Relaxed structures from a DFT study of Si3H8 adsorbed on Si-terminated PtSi(011) (axes b < a < c) precovered with 15.8 Si per nm²

They can include metastable forms and reference structures, such as a clean host or a free molecule. Learned potentials proposed many of the starting structures, and made any amorphous part.

A slab (H8Pt48Si76), relaxed in rev-vdW-DF2 with the first 48 atoms held:
132
Lattice="13.2958 0 0 -5.9615 11.8844 0 0 0 27.5" pbc="T T F"
Si 6.135 1.099 6
Si 12.101 1.52 6
Si 1.321 4.07 6
Si 7.286 4.491 6
Si -3.494 7.041 6
Si 2.472 7.462 6
Si 4.988 10.012 6
Si -2.342 10.433 6
Pt 3.877 0.831 6.859
Pt 8.06 2.352 6.859
Pt -0.938 3.802 6.859
Pt 3.245 5.323 6.859
Pt 7.544 6.773 6.859
Pt -1.569 8.294 6.859
Pt 2.729 9.744 6.859
Pt 6.912 11.265 6.859
Pt 10.164 0.376 7.21
Pt 1.167 1.826 7.21
Pt 5.35 3.347 7.21
Pt 9.648 4.797 7.21
Pt 0.535 6.318 7.21
Pt 4.834 7.768 7.21
Pt -4.279 9.289 7.21
Pt 0.019 10.739 7.21
Si 7.906 0.108 8.069
Si 10.422 2.658 8.069
Si 3.091 3.079 8.069
Si 5.607 5.629 8.069
Si -1.723 6.051 8.069
Si 0.793 8.601 8.069
Si 6.758 9.022 8.069
Si -4.021 11.572 8.069
Si 4.608 0.151 9.099
Si 7.124 2.701 9.099
Si -0.206 3.122 9.099
Si 2.31 5.672 9.099
Si 8.275 6.093 9.099
Si -2.505 8.643 9.099
Si 3.461 9.065 9.099
Si 5.977 11.615 9.099
Pt 0.567 0.984 9.958
Pt 4.866 2.433 9.958
Pt 9.049 3.955 9.958
Pt 0.051 5.405 9.958
Pt 4.234 6.926 9.958
Pt 8.533 8.376 9.958
Pt -0.58 9.897 9.958
Pt 3.719 11.347 9.958
Pt 6.953 0.45 10.276
Pt 11.157 1.957 10.277
Pt 2.112 3.392 10.283
Pt 6.351 4.928 10.3
Pt -2.696 6.369 10.289
Pt 1.513 7.902 10.315
Pt -3.316 10.869 10.302
Pt 5.829 9.364 10.379
Si 2.903 1.281 11.112
Si 8.895 1.698 11.114
Si -1.917 4.25 11.111
Si 4.077 4.642 11.058
Si -0.755 7.641 11.117
Si 1.767 10.205 11.112
Si 6.578 7.211 11.158
Si 7.732 10.632 11.261
Si -0.367 1.252 12.221
Si 0.741 4.667 12.207
Si 3.3 7.176 12.218
Si 9.258 7.608 12.197
Si -1.556 10.24 12.184
Si 4.436 10.531 12.208
Si 5.61 1.808 12.275
Si 8.043 4.277 12.269
Pt 10.629 0.914 12.953
Pt -3.887 9.858 13.034
Pt 0.433 11.51 13.015
Pt 1.549 2.566 13.078
Pt 10.067 5.522 13.121
Pt 0.981 6.904 13.066
Pt 5.219 8.429 13.194
Pt 3.589 0.473 13.27
Pt -1.181 3.431 13.29
Pt 3.156 4.932 13.264
Pt -1.679 8.033 13.325
Pt 2.486 9.345 13.276
Pt 8.053 2.014 13.355
Pt 7.322 6.426 13.374
Pt 6.763 10.978 13.653
Pt 5.992 3.797 13.784
Si -0.96 5.774 14.147
Si 3.816 2.751 14.194
Si 9.902 3.276 14.238
Si 4.992 6.106 14.241
Si 7.585 8.731 14.241
Si 0.205 9.334 14.165
Si 2.728 11.656 14.171
Si 1.326 0.472 14.395
Si 5.586 0.011 15.305
Si 11.204 0.276 15.383
Si 1.151 6.484 15.547
Si -3.392 9.448 15.51
Si 1.032 2.749 15.614
Si 4.405 8.428 15.581
Si 11.977 2.486 15.691
Si 10.143 5.525 15.679
Si 2.704 4.771 15.799
Si 8.049 6.582 15.809
Si 2.062 8.709 15.807
Si -2.702 11.649 15.771
Si 6.072 2.424 15.876
Si -1.454 8.266 15.923
Si 8.369 1.892 16.009
Si 6.129 10.017 16.035
Si 6.374 4.965 16.083
Si 3.159 11.568 16.499
Si 3.754 2.733 16.61
Si 0.174 9.918 16.622
Si -0.984 6.06 16.669
Si 4.471 6.288 16.653
Si 10.059 3.42 16.772
Si 8.035 8.742 16.771
Si 2.042 1.202 17.234
H 1.402 4.276 18.456
H 0.857 7.59 18.802
H -2.388 8.691 18.895
H -3.051 6.371 19.115
H -0.847 3.798 19.251
Si 0.423 4.523 19.564
Si -2.209 7.453 19.719
Si 0.066 6.837 19.83
H 0.998 3.942 20.818
H -2.728 7.732 21.094
H 0.588 7.271 21.169

A slab (H8Pt48Si76), relaxed in rev-vdW-DF2 with the first 48 atoms held:
132
Lattice="13.2958 0 0 -5.9615 11.8844 0 0 0 27.5" pbc="T T F"
Si 6.135 1.099 6
Si 12.101 1.52 6
Si 1.321 4.07 6
Si 7.286 4.491 6
Si -3.494 7.041 6
Si 2.472 7.462 6
Si 4.988 10.012 6
Si -2.342 10.433 6
Pt 3.877 0.831 6.859
Pt 8.06 2.352 6.859
Pt -0.938 3.802 6.859
Pt 3.245 5.323 6.859
Pt 7.544 6.773 6.859
Pt -1.569 8.294 6.859
Pt 2.729 9.744 6.859
Pt 6.912 11.265 6.859
Pt 10.164 0.376 7.21
Pt 1.167 1.826 7.21
Pt 5.35 3.347 7.21
Pt 9.648 4.797 7.21
Pt 0.535 6.318 7.21
Pt 4.834 7.768 7.21
Pt -4.279 9.289 7.21
Pt 0.019 10.739 7.21
Si 7.906 0.108 8.069
Si 10.422 2.658 8.069
Si 3.091 3.079 8.069
Si 5.607 5.629 8.069
Si -1.723 6.051 8.069
Si 0.793 8.601 8.069
Si 6.758 9.022 8.069
Si -4.021 11.572 8.069
Si 4.608 0.151 9.099
Si 7.124 2.701 9.099
Si -0.206 3.122 9.099
Si 2.31 5.672 9.099
Si 8.275 6.093 9.099
Si -2.505 8.643 9.099
Si 3.461 9.065 9.099
Si 5.977 11.615 9.099
Pt 0.567 0.984 9.958
Pt 4.866 2.433 9.958
Pt 9.049 3.955 9.958
Pt 0.051 5.405 9.958
Pt 4.234 6.926 9.958
Pt 8.533 8.376 9.958
Pt -0.58 9.897 9.958
Pt 3.719 11.347 9.958
Pt 6.95 0.45 10.277
Pt 11.159 1.958 10.276
Pt 2.111 3.392 10.284
Pt 6.35 4.929 10.301
Pt -2.694 6.369 10.291
Pt 1.511 7.901 10.316
Pt -3.316 10.868 10.3
Pt 5.83 9.364 10.379
Si 2.902 1.282 11.111
Si 8.895 1.698 11.11
Si -1.914 4.249 11.116
Si 4.077 4.642 11.058
Si -0.755 7.639 11.121
Si 1.764 10.206 11.105
Si 6.58 7.212 11.158
Si 7.732 10.633 11.261
Si -0.366 1.253 12.223
Si 0.742 4.667 12.208
Si 3.301 7.172 12.218
Si 9.26 7.606 12.198
Si -1.559 10.238 12.186
Si 4.438 10.53 12.207
Si 5.607 1.808 12.273
Si 8.05 4.28 12.267
Pt 10.63 0.917 12.95
Pt -3.889 9.859 13.031
Pt 0.426 11.512 13.02
Pt 1.549 2.566 13.079
Pt 10.074 5.52 13.124
Pt 0.981 6.899 13.074
Pt 5.223 8.429 13.195
Pt 3.586 0.475 13.269
Pt -1.176 3.435 13.298
Pt 3.158 4.931 13.266
Pt -1.68 8.03 13.329
Pt 2.484 9.337 13.259
Pt 8.052 2.021 13.351
Pt 7.328 6.424 13.373
Pt 6.761 10.977 13.658
Pt 5.987 3.801 13.77
Si 2.721 11.652 14.132
Si 3.816 2.75 14.198
Si 9.906 3.275 14.237
Si -0.959 5.776 14.177
Si 4.993 6.112 14.24
Si 7.585 8.731 14.239
Si 0.207 9.329 14.163
Si 1.327 0.469 14.397
Si 5.598 0.011 15.318
Si 11.207 0.271 15.38
Si -3.385 9.451 15.505
Si 1.034 2.744 15.617
Si 1.136 6.472 15.569
Si 4.411 8.425 15.581
Si 11.978 2.479 15.695
Si 10.166 5.526 15.69
Si 2.713 4.776 15.799
Si 8.066 6.579 15.802
Si 2.063 8.694 15.792
Si -2.693 11.651 15.77
Si 6.074 2.436 15.874
Si -1.451 8.269 15.933
Si 8.37 1.901 15.988
Si 6.131 10.017 16.05
Si 6.385 4.968 16.074
Si 3.142 11.563 16.446
Si 3.757 2.737 16.615
Si 0.191 9.911 16.62
Si -0.984 6.083 16.738
Si 4.483 6.288 16.654
Si 10.06 3.418 16.772
Si 8.043 8.739 16.765
Si 2.049 1.199 17.233
H 6.6 0.435 18.629
H 4.93 9.566 18.692
H 10.505 1.071 18.882
H 2.53 9.341 19.007
H 7.383 2.635 19.282
Si 3.78 9.924 19.584
Si 7.392 1.185 19.656
Si 9.595 0.376 19.849
H 4.016 9.279 20.915
H 6.699 1.033 20.972
H 10.072 0.739 21.226

A slab (H8Pt48Si76), relaxed in rev-vdW-DF2 with the first 48 atoms held:
132
Lattice="13.2958 0 0 -5.9615 11.8844 0 0 0 27.5" pbc="T T F"
Si 6.135 1.099 6
Si 12.101 1.52 6
Si 1.321 4.07 6
Si 7.286 4.491 6
Si -3.494 7.041 6
Si 2.472 7.462 6
Si 4.988 10.012 6
Si -2.342 10.433 6
Pt 3.877 0.831 6.859
Pt 8.06 2.352 6.859
Pt -0.938 3.802 6.859
Pt 3.245 5.323 6.859
Pt 7.544 6.773 6.859
Pt -1.569 8.294 6.859
Pt 2.729 9.744 6.859
Pt 6.912 11.265 6.859
Pt 10.164 0.376 7.21
Pt 1.167 1.826 7.21
Pt 5.35 3.347 7.21
Pt 9.648 4.797 7.21
Pt 0.535 6.318 7.21
Pt 4.834 7.768 7.21
Pt -4.279 9.289 7.21
Pt 0.019 10.739 7.21
Si 7.906 0.108 8.069
Si 10.422 2.658 8.069
Si 3.091 3.079 8.069
Si 5.607 5.629 8.069
Si -1.723 6.051 8.069
Si 0.793 8.601 8.069
Si 6.758 9.022 8.069
Si -4.021 11.572 8.069
Si 4.608 0.151 9.099
Si 7.124 2.701 9.099
Si -0.206 3.122 9.099
Si 2.31 5.672 9.099
Si 8.275 6.093 9.099
Si -2.505 8.643 9.099
Si 3.461 9.065 9.099
Si 5.977 11.615 9.099
Pt 0.567 0.984 9.958
Pt 4.866 2.433 9.958
Pt 9.049 3.955 9.958
Pt 0.051 5.405 9.958
Pt 4.234 6.926 9.958
Pt 8.533 8.376 9.958
Pt -0.58 9.897 9.958
Pt 3.719 11.347 9.958
Pt 6.952 0.451 10.276
Pt 11.157 1.958 10.277
Pt 2.112 3.391 10.283
Pt 6.351 4.928 10.3
Pt -2.696 6.369 10.29
Pt 1.512 7.902 10.316
Pt -3.316 10.868 10.301
Pt 5.83 9.365 10.378
Si 2.902 1.281 11.116
Si 8.895 1.698 11.114
Si -1.916 4.25 11.114
Si 4.077 4.642 11.055
Si -0.755 7.64 11.118
Si 1.768 10.206 11.112
Si 6.58 7.211 11.157
Si 7.733 10.633 11.261
Si -0.369 1.255 12.221
Si 0.739 4.671 12.208
Si 3.298 7.178 12.216
Si 9.261 7.606 12.198
Si -1.557 10.239 12.186
Si 4.438 10.533 12.208
Si 5.607 1.806 12.274
Si 8.048 4.275 12.269
Pt 10.629 0.917 12.953
Pt -3.884 9.86 13.034
Pt 0.432 11.509 13.015
Pt 1.546 2.567 13.077
Pt 10.069 5.517 13.125
Pt 0.982 6.906 13.075
Pt 5.224 8.429 13.19
Pt 3.589 0.475 13.278
Pt -1.18 3.438 13.294
Pt 3.152 4.935 13.259
Pt -1.681 8.025 13.326
Pt 2.493 9.345 13.273
Pt 8.05 2.012 13.354
Pt 7.328 6.425 13.372
Pt 6.762 10.977 13.651
Pt 5.989 3.799 13.771
Si 0.208 9.324 14.149
Si 3.812 2.756 14.191
Si 9.902 3.27 14.238
Si -0.961 5.777 14.175
Si 4.992 6.109 14.233
Si 7.588 8.731 14.239
Si 2.728 11.656 14.17
Si 1.325 0.471 14.394
Si 5.581 0.021 15.302
Si 11.201 0.274 15.381
Si -3.392 9.455 15.51
Si 1.034 2.746 15.616
Si 1.132 6.478 15.57
Si 4.407 8.426 15.576
Si 11.979 2.482 15.689
Si 10.16 5.523 15.69
Si 2.707 4.781 15.79
Si 8.064 6.583 15.802
Si 2.062 8.7 15.8
Si -2.705 11.657 15.778
Si 6.072 2.434 15.874
Si -1.46 8.263 15.924
Si 8.365 1.89 16.01
Si 6.129 10.017 16.034
Si 6.384 4.97 16.067
Si 3.158 11.566 16.498
Si 3.756 2.748 16.606
Si 4.479 6.288 16.645
Si 0.177 9.914 16.589
Si -0.988 6.076 16.731
Si 10.06 3.414 16.771
Si 8.037 8.742 16.768
Si 2.055 1.219 17.242
H 5.457 0.953 18.433
H -2.514 9.995 18.394
H 0.493 7.882 19.229
H 1.188 11.413 19.423
Si 5.751 0.033 19.578
Si -1.745 10.13 19.674
H -1.561 6.958 20.14
Si -0.63 8.127 20.185
H 5.674 0.829 20.842
H -2.746 10.408 20.755
H -0.059 8.234 21.563

A slab (H8Pt48Si76), relaxed in rev-vdW-DF2 with the first 48 atoms held:
132
Lattice="13.2958 0 0 -5.9615 11.8844 0 0 0 27.5" pbc="T T F"
Si 6.135 1.099 6
Si 12.101 1.52 6
Si 1.321 4.07 6
Si 7.286 4.491 6
Si -3.494 7.041 6
Si 2.472 7.462 6
Si 4.988 10.012 6
Si -2.342 10.433 6
Pt 3.877 0.831 6.859
Pt 8.06 2.352 6.859
Pt -0.938 3.802 6.859
Pt 3.245 5.323 6.859
Pt 7.544 6.773 6.859
Pt -1.569 8.294 6.859
Pt 2.729 9.744 6.859
Pt 6.912 11.265 6.859
Pt 10.164 0.376 7.21
Pt 1.167 1.826 7.21
Pt 5.35 3.347 7.21
Pt 9.648 4.797 7.21
Pt 0.535 6.318 7.21
Pt 4.834 7.768 7.21
Pt -4.279 9.289 7.21
Pt 0.019 10.739 7.21
Si 7.906 0.108 8.069
Si 10.422 2.658 8.069
Si 3.091 3.079 8.069
Si 5.607 5.629 8.069
Si -1.723 6.051 8.069
Si 0.793 8.601 8.069
Si 6.758 9.022 8.069
Si -4.021 11.572 8.069
Si 4.608 0.151 9.099
Si 7.124 2.701 9.099
Si -0.206 3.122 9.099
Si 2.31 5.672 9.099
Si 8.275 6.093 9.099
Si -2.505 8.643 9.099
Si 3.461 9.065 9.099
Si 5.977 11.615 9.099
Pt 0.567 0.984 9.958
Pt 4.866 2.433 9.958
Pt 9.049 3.955 9.958
Pt 0.051 5.405 9.958
Pt 4.234 6.926 9.958
Pt 8.533 8.376 9.958
Pt -0.58 9.897 9.958
Pt 3.719 11.347 9.958
Pt 6.953 0.45 10.278
Pt 11.158 1.958 10.278
Pt 2.111 3.393 10.282
Pt 6.349 4.928 10.299
Pt -2.693 6.37 10.292
Pt 1.511 7.902 10.315
Pt -3.316 10.869 10.301
Pt 5.829 9.366 10.378
Si 2.901 1.283 11.106
Si 8.896 1.697 11.113
Si -1.915 4.25 11.115
Si 4.076 4.642 11.059
Si -0.754 7.64 11.125
Si 1.768 10.204 11.11
Si 6.579 7.212 11.155
Si 7.731 10.633 11.261
Si -0.368 1.255 12.222
Si 0.741 4.67 12.208
Si 3.3 7.176 12.22
Si 9.262 7.603 12.195
Si -1.555 10.236 12.184
Si 4.436 10.53 12.209
Si 5.61 1.803 12.273
Si 8.049 4.272 12.269
Pt 10.631 0.915 12.953
Pt -3.89 9.855 13.026
Pt 0.432 11.507 13.018
Pt 1.548 2.569 13.077
Pt 10.072 5.517 13.125
Pt 0.98 6.902 13.072
Pt 5.224 8.43 13.196
Pt 3.585 0.47 13.259
Pt -1.178 3.437 13.296
Pt 3.159 4.933 13.268
Pt -1.682 8.033 13.333
Pt 2.487 9.344 13.271
Pt 8.054 2.01 13.354
Pt 7.329 6.421 13.366
Pt 6.765 10.978 13.657
Pt 5.994 3.794 13.778
Si 3.818 2.746 14.184
Si 9.905 3.269 14.24
Si -0.961 5.778 14.175
Si 5 6.106 14.234
Si 7.585 8.728 14.235
Si 0.206 9.331 14.167
Si 2.729 11.652 14.171
Si 1.328 0.474 14.393
Si 5.601 0.006 15.312
Si 11.206 0.272 15.381
Si -3.382 9.443 15.5
Si 1.036 2.746 15.613
Si 1.135 6.467 15.565
Si 4.41 8.423 15.583
Si 11.981 2.48 15.692
Si 10.161 5.521 15.689
Si 2.716 4.775 15.801
Si 8.063 6.574 15.797
Si 2.062 8.688 15.794
Si -2.689 11.643 15.755
Si 6.076 2.424 15.874
Si -1.446 8.27 15.941
Si 8.372 1.889 16.009
Si 6.133 10.014 16.041
Si 6.385 4.959 16.076
Si 3.162 11.564 16.499
Si 3.754 2.723 16.593
Si 4.491 6.284 16.643
Si 0.197 9.915 16.628
Si -0.99 6.079 16.73
Si 10.064 3.414 16.774
Si 8.044 8.734 16.759
Si 2.047 1.185 17.22
H 1.104 4.074 18.38
H 2.295 7.495 18.488
H 4.728 4.391 19.133
H 0.137 7.505 19.599
Si 1.587 4.623 19.688
Si 1.532 6.972 19.667
H 3.853 2.393 20.204
Si 3.766 3.884 20.162
H 0.664 4.125 20.759
H 2.187 7.495 20.905
H 4.179 4.429 21.491

A slab (H8Pt48Si76), relaxed in rev-vdW-DF2 with the first 48 atoms held:
132
Lattice="13.2958 0 0 -5.9615 11.8844 0 0 0 27.5" pbc="T T F"
Si 6.135 1.099 6
Si 12.101 1.52 6
Si 1.321 4.07 6
Si 7.286 4.491 6
Si -3.494 7.041 6
Si 2.472 7.462 6
Si 4.988 10.012 6
Si -2.342 10.433 6
Pt 3.877 0.831 6.859
Pt 8.06 2.352 6.859
Pt -0.938 3.802 6.859
Pt 3.245 5.323 6.859
Pt 7.544 6.773 6.859
Pt -1.569 8.294 6.859
Pt 2.729 9.744 6.859
Pt 6.912 11.265 6.859
Pt 10.164 0.376 7.21
Pt 1.167 1.826 7.21
Pt 5.35 3.347 7.21
Pt 9.648 4.797 7.21
Pt 0.535 6.318 7.21
Pt 4.834 7.768 7.21
Pt -4.279 9.289 7.21
Pt 0.019 10.739 7.21
Si 7.906 0.108 8.069
Si 10.422 2.658 8.069
Si 3.091 3.079 8.069
Si 5.607 5.629 8.069
Si -1.723 6.051 8.069
Si 0.793 8.601 8.069
Si 6.758 9.022 8.069
Si -4.021 11.572 8.069
Si 4.608 0.151 9.099
Si 7.124 2.701 9.099
Si -0.206 3.122 9.099
Si 2.31 5.672 9.099
Si 8.275 6.093 9.099
Si -2.505 8.643 9.099
Si 3.461 9.065 9.099
Si 5.977 11.615 9.099
Pt 0.567 0.984 9.958
Pt 4.866 2.433 9.958
Pt 9.049 3.955 9.958
Pt 0.051 5.405 9.958
Pt 4.234 6.926 9.958
Pt 8.533 8.376 9.958
Pt -0.58 9.897 9.958
Pt 3.719 11.347 9.958
Pt 6.951 0.452 10.277
Pt 11.158 1.958 10.276
Pt 2.112 3.392 10.283
Pt 6.35 4.928 10.3
Pt -2.694 6.37 10.293
Pt 1.511 7.901 10.313
Pt -3.316 10.868 10.298
Pt 5.83 9.364 10.381
Si 2.903 1.281 11.111
Si 8.896 1.698 11.113
Si -1.916 4.25 11.115
Si 4.077 4.642 11.06
Si -0.755 7.64 11.126
Si 1.766 10.206 11.102
Si 6.579 7.211 11.157
Si 7.732 10.632 11.261
Si -0.366 1.252 12.222
Si 0.742 4.667 12.206
Si 3.304 7.172 12.22
Si 9.261 7.602 12.197
Si -1.558 10.238 12.185
Si 4.44 10.527 12.207
Si 5.609 1.808 12.275
Si 8.049 4.274 12.27
Pt 10.631 0.913 12.948
Pt -3.889 9.856 13.026
Pt 0.432 11.51 13.016
Pt 1.55 2.566 13.076
Pt 10.073 5.516 13.127
Pt 0.98 6.9 13.067
Pt 5.224 8.429 13.205
Pt 3.588 0.474 13.269
Pt -1.177 3.434 13.294
Pt 3.159 4.932 13.27
Pt -1.682 8.028 13.339
Pt 2.489 9.34 13.255
Pt 8.054 2.011 13.355
Pt 7.328 6.421 13.371
Pt 6.766 10.976 13.661
Pt 5.993 3.794 13.785
Si 0.209 9.325 14.144
Si 3.816 2.75 14.198
Si 9.905 3.268 14.239
Si -0.958 5.774 14.178
Si 4.998 6.105 14.245
Si 7.588 8.728 14.24
Si 2.73 11.65 14.159
Si 1.331 0.47 14.394
Si 5.596 0.011 15.309
Si 11.206 0.266 15.375
Si -3.372 9.438 15.5
Si 1.034 2.741 15.611
Si 1.14 6.465 15.56
Si 4.426 8.416 15.598
Si 11.98 2.473 15.688
Si 10.168 5.518 15.694
Si 2.715 4.77 15.806
Si 8.069 6.571 15.798
Si 2.079 8.685 15.761
Si -2.692 11.641 15.764
Si 6.077 2.424 15.883
Si -1.44 8.26 15.947
Si 8.372 1.88 16.007
Si 6.389 4.959 16.082
Si 6.143 10.015 16.053
Si 3.162 11.551 16.486
Si 3.753 2.725 16.613
Si 0.212 9.904 16.587
Si -0.976 6.067 16.739
Si 4.487 6.276 16.661
Si 10.064 3.407 16.771
Si 8.056 8.73 16.761
Si 2.043 1.185 17.224
H 4.587 0.222 18.677
H 1.546 7.115 18.656
H 2.7 9.232 18.939
H 6.993 0.214 18.988
H -1.438 8.723 19.186
Si 1.722 8.29 19.568
Si -0.271 11.683 19.597
Si -0.342 9.356 19.989
H 5.521 0.538 20.887
H 2.309 7.793 20.851
H -0.69 9.141 21.434
